Simulation summary

DFT (r2SCAN) predicts that chlorine at an interstitial site (Clᵢ) in zinc blende ZnS has a net atomic charge of Cl from Bader analysis, defect charge state +1 of -0.35 e and a net atomic charge of Cl from Bader analysis, defect charge state -1 of -0.67 e.